Computed values

| Crystal | Space group | System | Method | Remark | Result |
|---|---|---|---|---|---|
| hexagonal La<sub>2</sub>O<sub>3</sub> | - | La-site Co, charge -2, spin 1, about C1 symmetry, nucleus: Co with 3 O at 1.91 to 2.29 Å and 2 La at 3.08 to 3.10 Å, part of the defect and with the most spin | PBEsol on HSE06 geometries | transition-metal guests' couplings missed their lab check; the orbital term is left out, and may be large | ⁵⁹Co Fermi contact coupling constant -55.2 MHz; axial part (A<sub>∥</sub> − A<sub>iso</sub>)/2 of the ⁵⁹Co hyperfine coupling -37.2 MHz |
| α-cristobalite SiO2(101) with 4.9 single silanols per nm² | - | band of the O-H stretch of weakly hydrogen-bonded OH bonded to Si (2 modes per cell) at the reacting site after the step O-SiMe3* + ZrCl4 → O-ZrCl3* + SiMe3Cl (earlier: SiMe3(NMe2) binds at O-H and loses NMe2 as HNMe2), 1.6 nm² cell | r2SCAN+rVV10 | such values missed their lab check in r2SCAN+rVV10; the product may have lower forms | intensity-weighted mean harmonic frequency 3783 1/cm; harmonic wavenumber with deuterium substituted for hydrogen 2756 1/cm |
| polar orthorhombic (Pca21) ZrO2 with Ca on 6.25% of the cation sites and Nb on 12.5% of the cation sites | - | stress-free, one quasi-random Zr26Nb4Ca2O64 cell | r2SCAN+rVV10 | not checked against measurements | average ion-clamped dielectric constant ε<sub>∞</sub> 5.15 |
| gaseous GaBr3 | - | name: gallium tribromide | G0W0@ωB97X-D3(BJ)//ωB97X-D3(BJ) | not checked against measurements | BE of occupied level 2 (levels counted from the highest, degeneracies grouped) 11.3 eV; BE of occupied level 3 (levels counted from the highest, degeneracies grouped) 11.3 eV; BE of occupied level 4 (levels counted from the highest, degeneracies grouped) 12.1 eV; BE of occupied level 5 (levels counted from the highest, degeneracies grouped) 12.9 eV; BE of occupied level 6 (levels counted from the highest, degeneracies grouped) 15.7 eV; BE of occupied level 7 (levels counted from the highest, degeneracies grouped) 24.3 eV |
| CHCHCHC* dissociation to CCHCHC* + H* at the (100) surface of rhodium | - | - | harmonic transition-state theory on rev-vdW-DF2 | this method missed its lab check on barriers | log10(k<sub>1</sub>/s⁻¹), forward step, T = 200 °C 11.2; log10(k<sub>1</sub>/s⁻¹), forward step, T = 300 °C 11.6; log10(k<sub>1</sub>/s⁻¹), forward step, T = 400 °C 12.0; base-10 logarithm of the per-site reverse rate constant in s⁻¹ at 300 °C and unit coverages 6.7 |
| amorphous phase of In-Ga-Zn-O with 1:2:1 cation stoichiometry | - | O atom (bonded to 1 In, 1 Ga and 2 Zn; 2.83 Å from the defect) at an O vacancy holding two H (charge 0; as two H on metals; the missing O was bonded to 1 In, 1 Ga and 1 Zn; nearest metals Zn at 1.8 Å, Ga at 2.1 Å, In at 2.6 Å, Ga at 3.1 Å and Ga at 3.2 Å) | HSE06 on r2SCAN geometries | such values missed their lab check; a learned potential made the glass | nuclear quadrupole coupling constant C_Q of ¹⁷O 3.01 MHz |
| porous organosilicate glass (SiCOH) with two methyl groups to three Si (modelled as Si27C18O45H54) | - | reaction Si-CH3 + CH3OH → Si-OCH3 + CH4 of one molecule with one Si-CH3 bond, at one 1.84 Å bond picked for a low transition state, with the attacked Si bonded to 3 O and 1 C, and the leaving C to 3 H and 1 Si at angles of 110°, 111° and 111° to the bond, at the transition state | r2SCAN+rVV10 | the glass is a bond-switching model | Bader charge on the attacked Si atom 3.20 e; net Bader charge on the departing C -0.64 e; net atomic charge of the molecule's O from Bader analysis -1.31 e; transferred-H Bader charge 0.56 e |
| Mo<sub>2</sub>C | Pbcn, No. 60 | S in an interstitial position, ground-state site, S displaces host C from its site, 6-fold Mo coordination, ejected C off the lattice | r2SCAN | - | minimum S-Mo distance 2.28 Å; off-centre distance of sulfur from the closest ideal carbon site (vacated) 0.02 Å |
| bare r-SnO<sub>2</sub>(110) (r = rutile) | - | reaction Sn(OiPr)4* + 4 H* (on O) → Sn vacancy holding 4 H + Sn(OiPr)4(g) at a top Sn atom (originally bonded to 5 O), lateral cell area of 1.29 nm² | r2SCAN+rVV10 | not checked against measurements; a state may be metastable; sensitive to the slab's thickness | desorption energy (E<sub>des</sub>) of the etch product 3.69 eV |
| rhombohedral BaTiO<sub>3</sub> | R3m, No. 160 | Ti-site Sc, dopant-favourable growth limit, (Δμ_Sc, Δμ_Ti) = (-8.01, -8.56) eV with respect to the elements | r2SCAN with HSE06 band edges | not checked against measurements | energy of formation for net charge +1 with the electron chemical potential at the VBM 0.79 eV; energy of formation for net charge -1 with the electron chemical potential at the VBM 1.69 eV; formation energy (E<sub>F</sub> = E<sub>g</sub>/2) -0.29 eV |
| the gas-phase protolysis In(CH3)2(NH2) + NH3 → In(CH3)(NH2)2 + CH4 | - | - | transition-state theory with Eckart tunneling on ωB97M-V//ωB97X-D3(BJ) | this method missed its lab check on rates | log10 of the bimolecular rate constant in cm³/(molecule·s) at 100 °C (high-pressure limit) -26.0; log10 of the bimolecular rate constant in cm³/(molecule·s) at 200 °C (high-pressure limit) -23.6; log10 of the bimolecular rate constant in cm³/(molecule·s) at 300 °C (high-pressure limit) -21.8; log10 of the bimolecular rate constant in cm³/(molecule·s) at 400 °C (high-pressure limit) -20.5 |
| non-polar orthorhombic (Pbcn) HfO2 with Sr on 6.25% of the cation sites and Mo on 6.25% of the cation sites | - | stress-free, one quasi-random Hf28Sr2Mo2O64 cell | r2SCAN+rVV10 | not checked against measurements | ΔE vs. Pca2_1 34.4 meV per formula unit |
| wurtzite GaN | P63mc | Cd on Ga's site next to F on N's site, in its lowest form at each charge | r2SCAN | not checked against measurements | charge-state -1 relaxation volume, Fermi level pinned to the valence band edge 11.9 Å³; relaxation volume for q = -1, E<sub>F</sub> at the CBM 6.2 Å³; gradient of formation energy against tensile biaxial strain, (001) plane, charge -1, p-type limit (E<sub>F</sub> at VBM) -89 meV/%; rate of change of the formation energy with uniaxial-stress tensile strain along [100], q = -1, Fermi energy at the valence band edge, lowest value over orientations -44 meV/%; maximum strain derivative of the defect formation energy over orientations, uniaxial tension along [100], charge state -1, Fermi level at the VBM -8 meV/% |
| 4H-SiC | - | vacancy on the C sublattice paired with C-site F, h and k C sites, moment 1 μB for q = +2 and 0 μB for q = +1, metastable structure for q = +2 | r2SCAN | it has rearranged away from the named sites | mass-weighted atomic displacement between the relaxed +2 and +1 charge states 1.92 amu^½ Å; maximum atomic displacement between charge states +2 and +1 0.22 Å |
| a-GaZnO (Ga:Zn = 1:5) | - | Zn atom (bonded to 5 O; to 4 O without the defect; 3.56 Å from the defect) at interstitial H (charge -1; as H on metal; nearest metals Zn at 1.6 Å, Zn at 1.7 Å, Ga at 3.3 Å, Zn at 3.4 Å and Zn at 3.5 Å) | LAK on r2SCAN geometries | such values missed their lab check; a learned potential made the glass; usually not the lowest form at this charge; includes a lasting rearrangement of the glass | electric quadrupole interaction constant C_Q(⁶⁷Zn) 16.0 MHz |
| O vacancy near the o-HfO<sub>2</sub>(100)/a-SiO<sub>2</sub> interface | - | 2-coordinated site (all Si) in amorphous SiO<sub>2</sub>, 5.7 Å away from interface 1 | HSE06 | one site in one model; a metastable level; includes a wider rearrangement of the stack; this method missed its lab check; includes rebonding | Franck–Condon level for the +2 → +1 charge change, measured up from the VBM of orthorhombic HfO<sub>2</sub> 5.88 eV; Franck-Condon relaxation energy in charge state +1 after the vertical transition from +2 2.81 eV; Franck–Condon level for the +1 → +2 charge change, measured up from the VBM of orthorhombic HfO<sub>2</sub> 0.47 eV; Franck-Condon relaxation energy in charge state +2 after the vertical transition from +1 2.60 eV; ΔQ between the relaxed geometries of charge states +2 and +1 6.2 amu^½ Å |
| amorphous In-Zn oxide (In:Zn = 5:1) | - | In atom (with a share of the trapped electrons; neighbours O at 2.05, 2.19 and 2.34 Å; nearest metal In at 2.97 Å; 2.4 Å from the defect) at interstitial H (charge -1; as a hydroxyl; nearest metals Zn at 2.2 Å, In at 2.4 Å, In at 2.5 Å, In at 2.7 Å and In at 3.1 Å) | r2SCAN ΔSCF | not checked against measurements; a learned potential made the glass; the structure isn't a minimum in HSE06; it may ionize in a larger cell; metals trap two of the electrons, and in HSE06 such forms are almost never as stable as charge +1; includes a lasting rearrangement of the glass; without the cell's charged background, about 0.2 eV higher per unit of positive charge | XPS chemical shift ΔE<sub>b</sub> of the In 3d level relative to its mean in the defect-free film -0.27 eV |
| the first intermediate in the aqueous cleavage of the Si-Si bond of Si(OSiH3)(SiH3)2-SiH3 (a cluster model of silicon under its native oxide) by HF2⁻ | - | 3 further explicit waters, etchant at 1 mol/L, associative path; at this point: adduct | ωB97M-V/SMD//B3LYP-D4 | - | Si–Si(leaving group) Wiberg bond index 0.95; intrinsic atomic orbital (IAO) charge on the Si center 0.55 e; net atomic charge of the leaving Si from IAO population analysis 0.36 e; Si-F Wiberg bond order (new bond) 0.31 |
| gaseous MnCp(OH) | - | name: (cyclopentadienyl)(hydroxo)manganese | binary-encounter-Bethe (BEB) theory on G0W0 levels//ωB97X-D3(BJ) | not checked against measurements | electron-impact TICS at 10 eV 0.382 Å²; electron-impact TICS at 12 eV 1.20 Å²; electron-impact TICS at 15 eV 3.01 Å²; electron-impact TICS at 20 eV 6.56 Å²; electron-impact TICS at 30 eV 11.8 Å²; electron-impact TICS at 50 eV 16.4 Å² |
| IrAl | Pm-3m, No. 221 | Bi diffusing by the vacancy mechanism, substitutional on the Ir site, paired with V_Ir | PBEsol on r2SCAN geometries | the same calculation in r2SCAN missed its lab check; may not be converged with the cell's size; an upper bound | Q at fixed vacancy concentration 3.70 eV |
| amorphous In-Ga-Zn oxide (In:Ga:Zn = 2:3:1) | - | 13 O atoms (those within 4 Å of the defect) at interstitial H (charge -1; as H on metal; nearest metals In at 1.9 Å, In at 1.9 Å, In at 2.8 Å, Ga at 3.0 Å and Ga at 3.1 Å) | r2SCAN | not checked against measurements; a learned potential made the glass; usually not the lowest form at this charge; includes a lasting rearrangement of the glass; without the cell's charged background, about 0.2 eV higher per unit of positive charge | initial-state ⟨E<sub>B</sub>(defect) − E<sub>B</sub>(no defect)⟩ for the O 1s level of the same atoms -0.17 eV |
| zircon (ZrSiO<sub>4</sub>) | - | H in an interstitial position paired with Zr-site La, charge 0, C1 symmetry, local vibrational mode: the 3rd highest of 4, mostly of atoms other than the defect's H, in a phonon gap | r2SCAN | its lab check passed, but had no case like this | harmonic wavenumber 770 1/cm; ω<sub>harm</sub> (96-site cell, 1 k-point) 790 1/cm; harmonic LVM frequency ω after D-for-H substitution at the defect 755 1/cm |
| germanium dangling bond with two Si back-bonds and one Ge back-bond near the SiO<sub>2</sub>/Si<sub>0.5</sub>Ge<sub>0.5</sub>(001) interface, Si<sub>0.5</sub>Ge<sub>0.5</sub> relaxed | - | 0.5 Å into the Si0.5Ge0.5 from interface 2, total charge 0, reaction: Ge• + HF → Ge-F + H | HSE06 | one path at one site in one model; the released atom ends up bonded, not free; not checked against measurements | forward activation energy 1.16 eV; backward barrier 1.15 eV; energy difference between final and initial states, E<sub>f</sub> − E<sub>i</sub> 0.01 eV |
| amorphous phase of In-Ga-Zn-O with 3:1:2 cation stoichiometry | - | Zn atom (neighbours O at 1.88, 1.93, 1.99 and 2.11 Å; nearest metal Ga at 3.14 Å; 2.43 Å from the defect) at interstitial H (charge +1; as a hydroxyl; nearest metals Zn at 2.4 Å, In at 2.5 Å, Zn at 2.7 Å, In at 2.8 Å and Ga at 2.8 Å) | r2SCAN | such values missed their lab check; a learned potential made the glass | electric quadrupole interaction constant C_Q(⁶⁷Zn) 24.5 MHz; electric field gradient asymmetry parameter 0.47 |
| α-Al<sub>2</sub>O<sub>3</sub> | - | Ta in an interstitial position, charge 0, spin 1/2, about C1 symmetry, nucleus: Ta with 6 O at 2.16 to 2.22 Å and 2 Al at 2.31 Å, part of the defect and with the most spin | r2SCAN on HSE06 geometries | transition-metal guests' couplings missed their lab check; the orbital term is left out, and may be large; the isotropic part lacks core polarization; in a test radical the isotropic part was over 25% off the all-electron value | A<sub>dip</sub>(¹⁸¹Ta) (A∥ = A<sub>iso</sub> + 2A_dip) 28.1 MHz |
| RuCp2/purge/O<sub>3</sub>/purge/H<sub>2</sub>/purge sequence for thermal ALD of Ru on Ru(10-11) | - | doses: 10 Pa for 2 s then 100 Pa for 10 s then 100 Pa for 10 s, with 5 s purges | a mean-field microkinetic model on rev-vdW-DF2 (worse than guessing on published processes) | this model missed its lab check; the model has no sink for the precursor's carbon, so any that stays limits growth; no sign that the precursor is stable; rests on which adsorbates are assumed to crowd each other; the precursor may go on decomposing, so the real window may end far lower; the film may be impure; the window has gaps | highest temperature of the ALD window, scanned from 50 to 400 °C 400 °C |
| diffusion of the pair of substitutional W and a vacancy on Si sites along the (211) twin boundary in C11b MoSi2 | - | - | PBEsol | not checked against measurements | migration energy barrier in the [1-20] direction 3.05 eV; migration energy barrier in the [21-5] direction 3.53 eV; migration barrier along the easiest direction, referenced to bulk 1.93 eV |
| Ti(OiPr)4 adsorbed on fluorinated monoclinic ZrO2(-111), with 18.0 F per nm² | - | molecular adsorption, coverage 0.56 nm⁻² | HSE06-D3//r2SCAN+rVV10 | not checked against measurements; the surface is metastable, as it has a lower form; a bond of the surface opens | adsorption energy (negative if bound) -2.44 eV |
| Cl diffusion along the Σ5 (210)[001] symmetric tilt grain boundary in bcc Mo | - | - | PBEsol | the same calculation in r2SCAN missed its lab check; may depend on the cell's width | excess energy of the Cl_Mo–V_Mo defect complex over the most favorable Cl state there 0.95 eV |
| gas-phase reaction [ZnCl(OMe)]2 → 2 ZnCl(OMe) | - | - | a collision-limit estimate on ωB97M-V//PBE0-D3(BJ) | not checked against measurements | log10(k∞,max/s⁻¹) at 200 °C -1.9; log10(k∞,max/s⁻¹) at 300 °C 1.8 |
| a-InZnO (In:Zn = 1:5) | - | Zn atom (neighbours O at 1.93, 1.96 and 2.01 Å; H at 1.75 Å; nearest metal Zn at 2.85 Å; 1.75 Å from the defect) at an O vacancy holding one H (charge +1; as H on metal; the missing O was bonded to 2 In and 2 Zn; nearest metals Zn at 2.0 Å, Zn at 2.0 Å, In at 2.2 Å, In at 2.9 Å and Zn at 3.2 Å) | LAK on r2SCAN geometries | such values missed their lab check; a learned potential made the glass | electric quadrupole interaction constant C_Q(⁶⁷Zn) 7.5 MHz; electric field gradient asymmetry parameter 0.61 |
| rhombohedral YOF | R-3m, No. 166 | Pd in an interstitial position | r2SCAN | - | nearest-neighbour distance d<sub>NN</sub> of Pd (neighbour: O), charge +4 2.06 Å; nearest-neighbour distance d<sub>NN</sub> of Pd (neighbour: O), charge +3 2.08 Å; nearest-neighbour distance d<sub>NN</sub> of Pd (neighbour: O), charge +1 2.13 Å; nearest-neighbour distance d<sub>NN</sub> of Pd (neighbour: O), charge 0 2.16 Å; nearest-neighbour distance d<sub>NN</sub> of Pd (neighbour: F), charge -2 2.52 Å |